DFT results

DFT-r2SCAN run on NH-decorated oxygen vacancy close to the a-SiO2/a-InGaZnO4 interface in model 2, within non-crystalline InGaZnO4, 0.5 Å from interface no. 2 (remark: one site in one model; not checked against measurements) finished: binding energy (positive if bound) relative to a free NH radical (charge 0 before and after) = 5.95 eV